{"formula": "monoclinic HgK2SiS2Se2", "sg": "C2", "xc": "DD-RSH-CAM+SOC", "computed smallest valence-to-conduction band gap at the same k-point [eV]": 2.995}
{"formula": "orthorhombic FeGeO3 (iron metagermanate)", "sg": "Pmma", "case": "fixed CuGeO3 cell", "xc": "DFT-LDA", "magnetic moment [μB per atom]": 0.79}
{"formula": "tetragonal intermetallic TaNbPdNi", "sg": "P4mm", "xc": "DFT (PBEsol)", "elastic constant C13 [GPa]": 173.5, "elastic constant C33 [GPa]": 301.4, "elastic constant C44 [GPa]": 103.7, "Drude plasma energy ħω_p averaged over directions [eV]": 4.515, "unscreened plasma energy in the basal plane [eV]": 4.775, "c-axis Drude plasma frequency [eV]": 3.944}
{"formula": "orthorhombic WRu3O8 (tungsten ruthenium oxide)", "sg": "Immm", "xc": "DFT (PBEsol)", "density of states within about 0.4 eV of the Fermi energy [states/eV per atom]": 0.498, "G_VRH [GPa]": 91.68, "isotropic Young's modulus in the Voigt–Reuss–Hill (VRH) scheme [GPa]": 247.5, "Poisson's ratio νH in the Hill approximation": 0.350, "vL (polycrystal) [km/s]": 7.021, "aggregate shear-wave velocity VS [km/s]": 3.375}